DFT results

GGA-PBEsol predicts that a neutral tellurium-on-lithium antisite (Te_Li) in LiNbTe2 (lithium niobium telluride) (P63/mmc) (supercell size: 32 atoms, reference: pure elements) has a defect formation enthalpy ΔH_f of 4.37 eV.
r²SCAN gives intermetallic BaSrPt (P3m1) a unit-cell edge length a of 4.481 Å, a cell length c of 7.333 Å, a ρ_calc of 5.470 g/cc, a mean nearest-neighbour distance of 3.057 Å and a shortest interatomic contact of 3.038 Å.
SCAN+rVV10 predicts that Cu3PS4 (Pmn21) has a formation energy from the elements of -0.42 eV atom⁻¹.
r²SCAN predicts that the (10-10) face of HfN (hafnium nitride) (P63/mmc) (10.8 Å thick layer) has a surface energy γ of 2.22 J/m^2.
PET-OMat-S (machine-learned potential) gives the (0 1 0) face of PbSn5Te6 (lead tin telluride) (C2/m) (20.1 Å thick layer) a surface energy γ of 0.26 J/m^2.
HSE predicts that the (1 1 0) face of Hf3GaN (hafnium gallium nitride) (Cmcm) (9.5 Å thick layer) has a density of states within about 0.2 eV of the Fermi energy of 0.519 states/eV per atom.
PET-OMat-S (machine-learned potential) predicts that a neutral Ca vacancy in Ca2NBr (R-3m) (28-atom cell, from the pure elements) has a defect formation enthalpy ΔH_f of 4.92 eV.
optB86b-vdW gives intermetallic Mg4IrRh3 (R-3m) a density of states within about 0.4 eV of the Fermi energy of 0.794 states/eV per atom.
HSE predicts that intermetallic V3W (1 1 0) (Fm-3m) (10.6 Å thick layer) has a density of states within about 0.2 eV of the Fermi energy of 0.886 states/eV per atom.
HSE gives a neutral vacancy on the sulfur sublattice (V_S) (next to 1 Ac, 3 Na and 2 Y) in Na2AcYS4 (sodium actinium yttrium sulfide) (P2/m) (supercell size: 32 atoms, reference: pure elements) (remark: doubtful: it includes the strain energy of another functional's geometry) a defect formation enthalpy ΔH_f of 4.91 eV.
BLYP+D3 predicts that Cu4AlGa3Se2Te6 (P1) has a calculated band-gap energy of 0.00 eV.
SCAN+rVV10 predicts that CdZn2SSe2 (1 0 0) (I-4m2) (10.0 Å thick layer) (remark: doubtful: it includes the strain energy of another functional's geometry) has a surface energy γ of 0.51 J/m^2.
MACE-MPA-0 (machine-learned potential) predicts that ordered Hf0.5Zr0.5N (Pmmn) (remark: without LO-TO splitting) has a top zone-centre optical mode of 609 1/cm.
HSE predicts that intermetallic Zr2Ni2In (1 1 0) (Cmmm) (11.3 Å thick layer) (remark: doubtful: it includes the strain energy of another functional's geometry) has a surface energy γ of 2.01 J/m^2.
r²SCAN gives substitutional tin on the vanadium site (Sn_V) in Mg3V2O8 (magnesium vanadium oxide) (R-3m) (1/4 substitution) a total magnetization of the cell of 1 μB and a maximum spin magnetic moment on a single atom of 0.292 μB.
PBEsol+D3(BJ) gives a 2D sheet of BiTe2 (bismuth telluride) (C2/m) (1 monolayer) a hole eff. mass (directional harmonic avg.) of 0.172 mₑ.
PBEsol+DMFT predicts that a neutral Rh vacancy in Ti2RhCo5 (I4/mmm) (32-atom cell) has a largest persistent d-electron local moment in the paramagnet of 0.432 μB and a largest instantaneous d-shell magnetic moment of 1.612 μB.
GGA-PBEsol predicts that In substituting for Pd (4-fold site) in Sc2IrPd3Si4 (C222) (1 in 9) (remark: doubtful) has a ΔE_sub of 2.44 eV.
DFT-LDA predicts that In3B2PAs4 (1 0 0) (Imm2) (7.6 Å thick layer) has a density of states within about 0.2 eV of the Fermi energy of 0.121 states/eV per atom.
HSE06+SOC predicts that substitutional chlorine on the arsenic site (Cl_As) in chalcopyrite MgSiAs2 (with 3.12% chlorine) has a magnitude of the largest atomic orbital magnetic moment of 0.000 μB.
rev-vdW-DF2 predicts that a sheet of ε-InSe (P-6m2) (3 layers) has an ionization potential (IP) of 5.68 eV.
optPBE-vdW gives BaZn2GaP (barium zinc gallium phosphide) (I4mm) a density of states within about 0.4 eV of the Fermi energy of 0.200 states/eV per atom.
HSE predicts that the (1 0 0) face of MgHg2Te3 (magnesium mercury telluride) (Cmc21) (13.7 Å thick layer) has a surface energy γ of 0.09 J/m^2.
SevenNet-0 (machine-learned potential) predicts that intermetallic TiNb2 (Cmcm) (remark: doubtful: it relaxed to a cell whose proportions differ from the given one's by over 8%) has a formation energy from the elements of 0.00 eV atom⁻¹.
BLYP+D3 predicts that BiSb5Se9 (P31m) has a hole eff. mass (directional harmonic avg.) of 0.746 mₑ.
PBEsol+DMFT gives intermetallic MoPt2Cu (1 1 0) (P4/mmm) (3.9 Å thick layer) a largest persistent d-electron local moment in the paramagnet of 0.237 μB, a largest instantaneous d-shell magnetic moment of 1.817 μB and a quasiparticle mass enhancement of 1.080.
optB88-vdW predicts that substitutional zirconium on the hafnium site (Zr_Hf) (site 1 of 2) in Hf2TiN3 (hafnium titanium nitride) (P21/m) (with 25% zirconium) has a density of states within about 0.4 eV of the Fermi energy of 0.364 states/eV per atom.
HSE06+D3 predicts that Ta2NbSe6H3 (Cm) has a Voigt–Reuss–Hill shear modulus of 30.99 GPa, a modulus of elasticity (Hill average) of 76.25 GPa, an excess enthalpy over a mechanical mixture of R3m TaSe2H and R3m NbSe2H of -0.968 meV per atom and a ν (Hill average) of 0.230.
PET-OMat-S (machine-learned potential) gives intermetallic V8Au (1 0 1) (I4/mmm) (5.8 Å thick layer) a surface energy γ of 2.42 J/m^2.
HSE predicts that substitutional nickel on the palladium site (Ni_Pd) in intermetallic MgSc4PdCu2 (R-3m) (1/4 substitution) (remark: doubtful: it includes the strain energy of another functional's geometry) has a ΔE_sub of 1.13 eV.
HSE12s gives CsCl-type VRu a density of states within about 0.4 eV of the Fermi energy of 1.122 states/eV per atom.
GGA-PBEsol gives a neutral vacancy on the tellurium sublattice (V_Te) in Hg4SSeTe2 (I-42m) (supercell size: 32 atoms, reference: pure elements) a defect formation enthalpy ΔH_f of 2.32 eV.